Task: estimate the LAK ΔSCF on r2SCAN geometries result for the nearest metal to an H on metal at interstitial H (charge -1) in amorphous GaZnO_x (Ga/Zn = 5/1) (remark: not checked against measurements; a learned potential made the glass; without the cell's charged background, about 0.2 eV higher per unit of positive charge; some sites include a lasting rearrangement of the glass; most sites probably have a lower form).
Answer: core-level Ga 2p binding-energy shift (relative to its element's mean in the defect-free film, mean over 26 sites where that is Ga) -0.22 eV, core-level Ga 2p binding-energy shift (relative to its element's mean in the defect-free film, lowest of 26 sites where that is Ga) -0.76 eV, core-level Ga 2p binding-energy shift (relative to its element's mean in the defect-free film, highest of 26 sites where that is Ga) 0.29 eV, core-level Ga 2p binding-energy shift (relative to its element's mean in the defect-free film, mean over the 11 sites where it's bonded to 3 O and 1 H) -0.03 eV, core-level Ga 2p binding-energy shift (relative to its element's mean in the defect-free film, mean over the 13 sites where it's bonded to 4 O and 1 H) -0.34 eV and core-level Zn 2p binding-energy shift (relative to its element's mean in the defect-free film, mean over 6 sites where that is Zn) 0.01 eV